DFT results

At the r²SCAN+U+rVV10 level, K3Ti2Cl9 [Cmc2_1, no. 36] shows a mean atoms-in-molecules (AIM) basin volume for K of 22.3 Å³, a mean atoms-in-molecules (AIM) basin volume for Ti of 9.4 Å³ and a mean atoms-in-molecules (AIM) basin volume for Cl of 30.8 Å³.
At the r²SCAN+rVV10 level, RbK2AgBr5 [Cmc21] shows a mean atoms-in-molecules (AIM) basin volume for Rb of 28.7 Å³, a mean atoms-in-molecules (AIM) basin volume for K of 22.0 Å³, a mean atoms-in-molecules (AIM) basin volume for Ag of 20.3 Å³ and a mean atoms-in-molecules (AIM) basin volume for Br of 40.0 Å³.
According to r²SCAN+rVV10, BaMg2Se3 [Immm, no. 71] has a mean atoms-in-molecules (AIM) basin volume for Ba of 27.8 Å³, a mean atoms-in-molecules (AIM) basin volume for Mg of 6.3 Å³ and a mean atoms-in-molecules (AIM) basin volume for Se of 38.7 Å³.
At the r²SCAN level, Ca2MgTcO6 [P2_1/c, no. 14] shows a mean atoms-in-molecules (AIM) basin volume for Ca of 11.4 Å³, a mean atoms-in-molecules (AIM) basin volume for Mg of 4.5 Å³, a mean atoms-in-molecules (AIM) basin volume for Tc of 8.7 Å³ and a mean atoms-in-molecules (AIM) basin volume for O of 13.0 Å³.
According to r²SCAN+rVV10, C4H12AlN [P2_1/c, no. 14] has a mean atoms-in-molecules (AIM) basin volume for N of 12.4 Å³, a mean atoms-in-molecules (AIM) basin volume for H of 8.5 Å³, a mean atoms-in-molecules (AIM) basin volume for Al of 5.5 Å³ and a mean atoms-in-molecules (AIM) basin volume for C of 8.9 Å³.
At the r²SCAN level, Mo5Cr3 [Cmmm, no. 65] shows a mean atoms-in-molecules (AIM) basin volume for Mo of 15.8 Å³ and a mean atoms-in-molecules (AIM) basin volume for Cr of 11.6 Å³.
At the r²SCAN level, Y2Pd6P3 [P-62m, no. 189] shows a mean atoms-in-molecules (AIM) basin volume for Y of 14.8 Å³, a mean atoms-in-molecules (AIM) basin volume for Pd of 18.0 Å³ and a mean atoms-in-molecules (AIM) basin volume for P of 16.6 Å³.
At the r²SCAN level, HgZn(SCN)4 [I-4, no. 82] shows a mean atoms-in-molecules (AIM) basin volume for Hg of 24.1 Å³, a mean atoms-in-molecules (AIM) basin volume for Zn of 11.2 Å³, a mean atoms-in-molecules (AIM) basin volume for C of 11.5 Å³, a mean atoms-in-molecules (AIM) basin volume for N of 20.5 Å³ and a mean atoms-in-molecules (AIM) basin volume for S of 29.6 Å³.
According to r²SCAN, Sc6Rh7Ga16 [Fm-3m, no. 225] has a mean atoms-in-molecules (AIM) basin volume for Sc of 12.2 Å³, a mean atoms-in-molecules (AIM) basin volume for Rh of 19.8 Å³ and a mean atoms-in-molecules (AIM) basin volume for Ga of 16.0 Å³.
At the r²SCAN level, Y3Mg3Pd2Zn [P-62m, no. 189] shows a mean atoms-in-molecules (AIM) basin volume for Y of 17.8 Å³, a mean atoms-in-molecules (AIM) basin volume for Mg of 8.8 Å³, a mean atoms-in-molecules (AIM) basin volume for Pd of 38.4 Å³ and a mean atoms-in-molecules (AIM) basin volume for Zn of 40.7 Å³.
At the r²SCAN level, calcium tellurate [P2_1/c, no. 14] shows a mean atoms-in-molecules (AIM) basin volume for Ca of 12.0 Å³, a mean atoms-in-molecules (AIM) basin volume for Te of 8.7 Å³ and a mean atoms-in-molecules (AIM) basin volume for O of 14.1 Å³.
According to r²SCAN, Hf2SiP3 [P-4m2] has a mean atoms-in-molecules (AIM) basin volume for Hf of 12.5 Å³, a mean atoms-in-molecules (AIM) basin volume for Si of 14.8 Å³ and a mean atoms-in-molecules (AIM) basin volume for P of 19.5 Å³.
According to r²SCAN+rVV10, C7H10ClN [Pca2_1, no. 29] has a mean atoms-in-molecules (AIM) basin volume for C of 10.6 Å³, a mean atoms-in-molecules (AIM) basin volume for H of 5.3 Å³, a mean atoms-in-molecules (AIM) basin volume for N of 13.5 Å³ and a mean atoms-in-molecules (AIM) basin volume for Cl of 34.0 Å³.
At the r²SCAN level, ScTiRu2 [P4/mmm, no. 123] shows a mean atoms-in-molecules (AIM) basin volume for Sc of 9.8 Å³, a mean atoms-in-molecules (AIM) basin volume for Ti of 9.3 Å³ and a mean atoms-in-molecules (AIM) basin volume for Ru of 21.0 Å³.
At the r²SCAN level, YScCu2 [P4/mmm] shows a mean atoms-in-molecules (AIM) basin volume for Y of 15.8 Å³, a mean atoms-in-molecules (AIM) basin volume for Sc of 12.5 Å³ and a mean atoms-in-molecules (AIM) basin volume for Cu of 23.6 Å³.
According to r²SCAN, HfFeRuSi [F-43m, no. 216] has a mean atoms-in-molecules (AIM) basin volume for Hf of 11.6 Å³, a mean atoms-in-molecules (AIM) basin volume for Fe of 12.4 Å³, a mean atoms-in-molecules (AIM) basin volume for Ru of 17.2 Å³ and a mean atoms-in-molecules (AIM) basin volume for Si of 13.4 Å³.